First-principles data

Formula, Symmetry, Method, Theoretical direct band gap [eV]
S3Se2TeZn6, R3m, r²SCAN, 0.782
AlHfIrRu, F-43m, QSGW, 0.424